Sn-O bond breaking (Sn-oxo resist model cluster: Sn(CH3)(OH)2-OSn(OH)2CH3, reagent: H3PO4, solvent: water), 3 extra explicit H2O, [etchant] = 1 M, incoming ligand coordinates to the metal first by ωB97M-V/C-PCM//B3LYP-D4 (remark: this method missed its lab check; includes the metal's uptake of water; the metal may hold too few waters; forms with a further bridge, which can be much lower, were left out) → Gibbs free energy of the reactant complex relative to the separated reactants at 25 °C -14.3 kJ/mol, Gibbs free energy at 25 °C of intermediate Int1 (after the metal binds a new ligand other than water, before bond cleavage) referenced to the infinitely separated reactants -26.6 kJ/mol, TS2 free energy vs. free reactants (3 H transfers, 25 °C) -14.9 kJ/mol, Gibbs free energy of the second intermediate (bond intact, new non-water ligand on the metal) relative to the separated reactants at 25 °C -38.0 kJ/mol, ΔG of the product complex vs. separated reactants (25 °C) -37.9 kJ/mol
amorphous Si3N4 with 4.3 NH2 and 4.3 NH per 100 Å² of surface, reaction [C2H4S2]H* + HfCl4 → [C2H4S2]HfCl3* + HCl at a full inhibitor layer of 1,2-ethanedithiol (bound by ethanedithiol + NH2* → C2H5S2* + NH3; 3.4 per nm²), less one molecule per cell,, cell footprint 1.16 nm² by r2SCAN+rVV10 (remark: one patch of a glass that a learned potential made; the reference layer relaxed to a lower form; the slab has a lower form) → partial charge of the reacting S atom at the transition state from Bader analysis -0.58 e, partial charge of the reacting H atom at the transition state from Bader analysis 0.34 e, partial charge of the reacting Hf atom at the transition state from Bader analysis 2.35 e, partial charge of the reacting Cl atom at the transition state from Bader analysis -0.46 e
electron-induced cleavage of a free W(CO)2(NO) molecule into neutral W(CO)2, the NO⁺ fragment ion and 2 outgoing electrons by B2GP-PLYP-D3(BJ)//ωB97X-D3(BJ) (remark: not checked against measurements; spin-contaminated) → E_th (thermochemical, 0 K) 12.81 eV
low-density a-InGaZnO4 model with ρ = 4.75 g·cm⁻³, In atom (bonded to 5 O; 2.76 Å from the defect) at interstitial H (charge -1; as a hydroxyl; nearest metals In at 2.5 Å, Zn at 2.6 Å, In at 2.8 Å, Zn at 2.8 Å and Zn at 2.8 Å) by r2SCAN (remark: not checked against measurements; a learned potential made the glass; metals trap two of the electrons, and in HSE06 such forms are almost never as stable as charge +1; includes a lasting rearrangement of the glass; without the cell's charged background, about 0.2 eV higher per unit of positive charge; with the core hole its sign may differ) → initial-state indium 1s core-electron binding energy minus its mean value in the film without defects 0.79 eV, initial-state In 1s core-level binding energy shift relative to the same atom in the defect-free structure 0.28 eV
Pt(MeCp)Me3 adsorbed on bare CoSi2(111), ending in a Si-Co-Si trilayer, coverage 0.91 per nm², intact by r2SCAN+rVV10 (remark: not checked against measurements) → E_ads (negative for stable adsorption) -0.87 eV
bond-cleaving attack of H3PO4 on the Si–O bond of the Si cluster model SiH2(SiH3)-OH in water, explicit solvation by 3 further H2O, 1 mol dm⁻³ etchant, by an associative mechanism by LC-ωPBE-D3(BJ)/SMD//B3LYP-D4 (remark: this method missed its lab check; no saddle was found, so a constrained structure stands in for it) → free energy of the second transition state (Si–O bond breaking) relative to the isolated reactants at 25 °C 30.6 kJ/mol
Si2N2O (space group Cmc21), vacancy of O next to a vacancy of O, in its lowest form at each charge by HSE06 (remark: the supercell may bias an open shell's anisotropy; not checked against measurements) → rate of change of the formation energy with equibiaxial tensile strain in (001), charge -1, Fermi level at the top of the valence band 410 meV/%, strain coefficient of the formation energy for uniaxial stress along [100], tension positive, charge state q = -1, E_F = VBM 299 meV/%
clean Cu(111), reaction ethanedithiol → C2H5S2* + H* (by S-H scission; ethanedithiol = 1,2-ethanedithiol), cell footprint 0.88 nm² by rev-vdW-DF2//r2SCAN+rVV10 (remark: r2SCAN+rVV10 missed its lab check on barriers) → activation barrier relative to the adsorbed state 0.37 eV, apparent activation energy relative to the separated reactants -0.57 eV
Mo(110)-(2×1) with 0.5 ML of O in threefold hollow sites, C atom (in CO; bonded to O, and to 2 Mo of the surface) of reacted tricarbonyl(1,3-cyclohexadiene)ruthenium (split into C8H8O2Ru (on Mo and O) and CO (on Mo)), 0.89 nm⁻² coverage by r2SCAN on r2SCAN+rVV10 geometries (remark: other products may be lower) → ground-state Bader charge of C 0.64 e, C Bader charge (core-hole state, incl. hole charge) -0.03 e, screening electrons gained by the adsorbate with the core hole (Bader count, which overstates charge transfer) 1.10
gamma′-Ni3Al (space group Pm-3m) by r2SCAN+rVV10//rev-vdW-DF2 → harmonic formation enthalpy at 298 K -0.418 eV per atom
Sn adatom on free-standing monolayer GaS by r2SCAN+rVV10 + SOC (remark: such values missed their lab check) → acceptor level (0/-) above E_v 2.58 eV, acceptor level (0/-) below E_c 0.22 eV, ε(0/-1) − E_vac -3.91 eV
the gas-phase ion-pair formation e⁻ + SiH2(NHtBu) → SiH(NHtBu)⁺ + H⁻ + e⁻ by B2GP-PLYP-D3(BJ)//ωB97X-D3(BJ) (remark: not checked against measurements) → E_th (thermochemical, 0 K) 9.43 eV
amorphous In-Zn-O with In:Zn = 5:1, O atom (bonded to 2 In and 1 Zn; 2.75 Å from the defect) at an O vacancy holding two H (charge 0; as two H on metals; the missing O was bonded to 4 In and 1 Zn; nearest metals Zn at 1.7 Å, In at 2.4 Å, In at 2.6 Å, In at 2.7 Å and In at 2.7 Å) by r2SCAN (remark: such values missed their lab check; a learned potential made the glass) → nuclear quadrupole coupling constant C_Q of ¹⁷O 5.05 MHz, EFG tensor asymmetry 0.49
surface reaction COOH_ads → COH_ads + O_ads on single-crystal Ru(0001) by RPBE//rev-vdW-DF2 → activation barrier relative to the adsorbed reactant 1.30 eV
Si0.5Ge0.5(100)-(2×1):H with one H per dimer atom, Cl atom (in ClMoO2; bonded to Mo) of the adsorbed product of the step Si-H* + MoO2Cl2 → Si-MoO2Cl* + HCl, 0.82 nm⁻² coverage by HSE06 ΔSCF on r2SCAN+rVV10 geometries (remark: not checked against measurements; one random arrangement of the alloy; the product may have lower forms; less sure, as electrons probably drifted into a level that the hole pulls down) → Cl 2p3/2 binding energy shift relative to Cl bonded to Mo in gas-phase MoO2Cl2 -2.75 eV
Si(111) covered by 1 ML F (one per top Si atom), etch step (*Si)3Si• + C2F6(g) → (*Si)3SiF + CF3(CF2)(g) (the dangling bond taking F from C2F6), simulation cell with a 1.15 nm² cross-section parallel to the surface by rev-vdW-DF2//r2SCAN+rVV10 (remark: not checked against measurements) → energy of adsorption before the reaction step (negative if bound) -0.20 eV, energy of reaction between the separated reactants and the separated products -0.35 eV, reaction energy with products still adsorbed, relative to the separated reactants -0.49 eV, energy of the desorbed gaseous product relative to its adsorbed state 0.14 eV